DFT results

r2SCAN+rVV10 predicts that the etch step (*O)3Si(OH) + HF(g) → (*O)2SiF(OH) + *OH (HF breaking the Si-O back bond, with a neighbouring group of the surface as the proton's relay) on amorphous SiO2 surface with 1.4 free OH/nm² (at the Si that starts bonded to O at 1.62, O at 1.63, O at 1.65 and O at 1.66 Å, whose 1.63 Å bond breaks, 1.45 nm² cell) (remark: one patch of a glass that a learned potential made; one site of one small amorphous model; other bonds change too; the surface is metastable, as it has a lower form; charges from the smooth valence density) has an overall Bader (AIM) charge on the atoms of gas-phase origin with the products adsorbed on the surface of -0.18 e.